At the r2SCAN meta-GGA level, LuTaN2O (space group Fmmm) shows an onset of strong absorption (10 per μm) of 1.977 eV, a reflectance at 589 nm of 31.83 %, a refractive index at 589 nm of 3.477, an extinction coefficient at 589 nm of 0.598, a refractive index at 193 nm of 2.089 and an extinction coefficient at 193 nm of 1.397.

According to r2SCAN meta-GGA, a neutral V_Zn center (site 3 of 3) in ZnO (space group R3m, no. 160) (24-atom simulation cell) has a mean outward shift of the defect site's first shell of neighbours of 0.149 Å and a largest shift of a host atom of 0.165 Å.

At the r2SCAN meta-GGA level, Mg2AgInS4 (space group Cm, no. 8) shows a formation energy of -1.11 eV per atom.

At the DFT (PBEsol) level, a Rh_Co center in Zr3Co2PtAl3 (space group P-62m, no. 189) (substituted fraction x = 1/6) shows a density of states within about 0.4 eV of the Fermi level of 0.590 states/eV per atom.

According to DFT (PBEsol), a Fe2Hf3Si4(010) slab (space group C2/m, no. 12) (5.8-Å-thick slab) has a surface energy of 2.38 J/m².

At the PET-OMAD-S (machine-learned potential) level, YMoN3 (space group Cmcm) shows a shear modulus (Hill average) of 75.44 GPa, a Young's modulus (Hill average) of 194.3 GPa and a Poisson's ratio (Hill average) of 0.288.

According to DFT (PBEsol), a Sn_In center in BaCa2Mg2In2 (space group R-3m, no. 166) (substituted fraction x = 1/8) has a substitution energy of -0.82 eV.

At the DFT (PBEsol) level, HfTaAl4 (space group F-43m) shows a density of states within about 0.4 eV of the Fermi level of 0.457 states/eV per atom.

At the HSE06 hybrid DFT level, a Cd_Al center (site 3 of 3) in In2Al5Sb7 (space group I-4m2, no. 119) (substituted fraction x = 1/10) (remark: doubtful: it includes the strain energy of another functional's geometry) shows a substitution energy of 0.98 eV.

According to DFT-LDA, a neutral V_In center in InAlBSb3 (space group Imm2, no. 44) (30-atom simulation cell) has a density of states within about 0.4 eV of the Fermi level of 0.200 states/eV per atom.

At the TASK level, a Si_Ga center in GaAl5As6 (space group P-4m2, no. 115) (substituted fraction x = 1/4) shows a theoretical widest gap near the Fermi level of 2.150 eV and a theoretical gap between filled and empty levels of 0.000 eV.

At the DFT-LDA level, a LaCoBN(100) slab (space group P4/nmm, no. 129) (12.9-Å-thick slab) shows a work function of 3.29 eV.

At the HSE06 hybrid DFT level, Cd substituting for Zn in Hf3PtCu2Zn3 (space group P-62m) (16.7% Cd) shows a density of states within about 0.4 eV of the Fermi level of 0.529 states/eV per atom.

According to DFT (PBEsol), an Ag_Nb center in beta-Nb2C (space group P-31m, no. 162) (substituted fraction x = 1/18) has a density of states within about 0.4 eV of the Fermi level of 0.498 states/eV per atom.

According to DFT (PBEsol), Y2ScIrGa3Ge2 (space group Amm2, no. 38) has a formation energy of -0.86 eV per atom.

According to SevenNet-l3i5 (machine-learned potential), MgCdZn4S2Se4 (space group P1) has a shear modulus (Hill average) of 19.26 GPa, a Young's modulus (Hill average) of 51.85 GPa, a highest zone-centre vibration of the computed cell of 315.0 cm⁻¹, an energy of mixing from MgZn2SSe2 and CdZn2SSe2 in the Cm structure of 0.647 meV/atom, a Poisson's ratio (Hill average) of 0.346 and a longitudinal speed of sound in a polycrystal of 4.261 km/s.

According to HSE06 hybrid DFT, a MgCd3SSe3(010) slab (space group Cm, no. 8) (6.4-Å-thick slab) has a theoretical band gap of 2.92 eV.

At the HSE06 hybrid DFT level, Cd3ZnS3Te (space group R3m) shows a theoretical widest gap near the Fermi level of 1.732 eV and a theoretical gap between filled and empty levels of 1.732 eV.

At the r²SCAN+rVV10 level, a MgIr4(110) slab (space group I4/m, no. 87) (12.9-Å-thick slab) shows a surface energy of 3.60 J/m².

At the PBEsol+DMFT level, a CoTi2S4(100) slab (space group C2/m, no. 12) (5.5-Å-thick slab) shows a largest lasting moment of a d shell in the paramagnet of 0.435 μB, a largest instantaneous moment of a d shell of 1.600 μB and a mass enhancement of the quasiparticles of 1.393.

At the DFT (PBEsol) level, a Pt_Au center in Pd5Au2Cu (space group I4/mmm, no. 139) (Pt doping level: 12.5%) shows a density of states within about 0.4 eV of the Fermi level of 1.139 states/eV per atom.

At the HSE12s level, the (100) surface of Cu2O (space group Cmcm) (3.7 Å film) shows a theoretical smallest direct gap of 2.478 eV. Experimentally, bulk Cu2O (cubic, Pn-3m) has a band gap of 2.17 eV (298 K).

According to r2SCAN meta-GGA, the (100) surface of Co3PtPd2 (space group C2/m) (5.5 Å film) has a magnetic moment of 1.20 μB per atom.

According to DFT (PBEsol), a Co5NiGa6(010) slab (space group Cmmm, no. 65) (6.0-Å-thick slab) has a magnetic moment of 0.00 μB per atom.

At the OFR2 level, Pb substituting for Ru in Ca2Ru2O7 (space group I41/amd) (1 in 8) (remark: doubtful: it includes the strain energy of another functional's geometry) shows a substitution energy of 1.65 eV.

At the DFT (PBEsol) level, a Pd_Zr center in ZrB2 (space group P-3m1, no. 164) (substituted fraction x = 1/18) shows a substitution energy of 5.20 eV.

At the r²SCAN+rVV10 level, a Mn_Nb center (5-fold site) in gamma-Nb4N3 (substituted fraction x = 1/20) shows a substitution energy of 1.22 eV.

At the r²SCAN+SOC level, an In4GaN5(100) slab (space group Imm2, no. 44) (6.9-Å-thick slab) shows an electron affinity of 4.54 eV.

According to HSE12, the (100) surface of AcOBr (space group P4/nmm) (8.5 Å film) has an electron affinity of 1.33 eV.

According to DFT (PBEsol), a Cs2NaVO4(010) slab (space group P2_1/m, no. 11) (9.2-Å-thick slab) has an ionization energy of 5.29 eV.

According to HSE06 hybrid DFT, a TiAlNb2C4(010) slab (space group C2/m, no. 12) (4.6-Å-thick slab) has a work function of 4.33 eV.

According to BEEF-vdW, an YZrZn2(110) slab (space group Fm-3m, no. 225) (9.6-Å-thick slab) has a density of states within about 0.2 eV of the Fermi level of 1.058 states/eV per atom.